DFT results

LaCrAl11 (C2/m) | DFT (r2SCAN) | n(Al 3p) per atom summed over filled states: 2.1 | occupied Al 3p band centre relative to E_F: -4.08 eV
SrMo(PO4)2 (P-1) | r2SCAN+U shifted to the HSE06 gap | index of refraction at 42° to the a-axis for a wavelength of 589 nm: 1.77 | refractive index at 589 nm in a direction 37° from the b axis: 1.90 | n(589 nm) at 48° from c: 1.95
CePa2Pu3N6 (C2/m) | DFT (r2SCAN) | E_f: -1.72 eV per atom
BaZrCl6 (C2/c) | r2SCAN+rVV10 | E_f: -2.50 eV per atom
CuPdSe (C2/m) | DFT (r2SCAN) (remark: metallic, and in good metals electrons carry most of the heat) | Pugh's ratio B/G: 4.13 | longitudinal wave speed c_L: 3.94 km s⁻¹ | transverse speed of sound: 1.69 km s⁻¹ | mean acoustic wave velocity: 1.91 km s⁻¹ | Debye temperature θ_D: 224 K | κ_min: 0.63 W/mK
CaMgAsBr (R-3m) | r2SCAN+rVV10 shifted to the HSE06 gap | direct absorption onset at α = 1 μm⁻¹: 3.44 eV | computed optical absorption onset relative to E_g: 0.84 eV | direct absorption onset at α = 10 μm⁻¹: 3.86 eV | linear absorption coefficient (direct transitions, 589 nm): 0.00 per μm | η_max of an ideal 0.5 μm thick solar cell (direct transitions only): 1.1 %
La5YAg6 (Cmmm) | DFT (r2SCAN) | wavelength of the reflectance dip: 570 nm | R_min at the reflectivity dip: 45 %
SrBiGaO5 (C2/c) | DFT (r2SCAN) | E_f: -1.93 eV per atom
Ge5Si11 (P1) | hybrid DFT (HSE06) | computed E_gap: 1.08 eV
YFe7Co5 (Imm2) | DFT (r2SCAN) | E_f: -0.10 eV per atom
K3NaTl4Br8 (R-3m) | r2SCAN+SOC | valence-band spin-splitting energy: 0.00 meV | k-linear spin-splitting coefficient of the valence band: 0.00 eV Å | energy separation of the spin-split conduction bands: 0.00 meV | conduction band spin splitting parameter α_c: 0.00 eV Å
CsTaMoO6 (Imma) | DFT (r2SCAN) | conduction-band effective mass: 2.80 m₀